With r2SCAN, we obtain for SrAgSCl (P4/nmm) a m$_{e}$* of 0.32 mₑ.

With HLE16, we obtain for ordered Mg$_{0.5}$Cd$_{0.5}$SiSb$_{2}$ (I-4) a m$_{e}$* of 0.06 mₑ.

With r2SCAN, we obtain for Ba$_{2}$TiPdO$_{6}$ (Fm-3m) (remark: doubtful) a m$_{e}$* of 0.36 mₑ.

Calculations on NaAgF2 (P21/m) with optB86b-vdW yield a m$_{e}$* of 0.59 mₑ.